formula, space group, system, functional, remark, result
CFSr, C2/m, F vacancy, HSE06, -, (1+/0) CTL above the VBM 4.04 eV; (1+/0) CTL below the CBM 0.98 eV
Ba₂F₁₀Mg₃, C2/m, Mg interstitial, r2SCAN with HSE06 band edges, further charges may be stable, (2+/1+) CTL above the VBM 8.33 eV; (2+/1+) CTL below the CBM 1.16 eV; (1+/0) CTL above the VBM 8.69 eV; (1+/0) CTL below the CBM 0.79 eV
I₄O₁₂Sn, P1̄, "O vacancy, site 2i at 0.27 0.14 0.55", DD-RSH-CAM, further charges may be stable, (2+/0) CTL above the VBM 2.54 eV; (2+/0) CTL below the CBM 2.93 eV
Se₄Tl₃V, I4̄3m, Ce-for-Tl substitution, r2SCAN+rVV10 with HSE06 band edges, -, (3+/2+) CTL above the VBM 0.15 eV; (3+/2+) CTL below the CBM 2.15 eV; (2+/1+) CTL above the VBM 1.13 eV; (2+/1+) CTL below the CBM 1.17 eV; (1+/0) CTL above the VBM 1.53 eV; (1+/0) CTL below the CBM 0.77 eV